Calculations on In solute at the hcp Ru Σ7 (0001) twist grain boundary (one solute per 1.33 nm² of boundary area) with PBEsol (remark: the same calculation in r2SCAN missed its lab check) yield a ΔE_seg for the most stable segregation site, bulk Ru substitutional reference (negative = attractive) of -0.84 eV.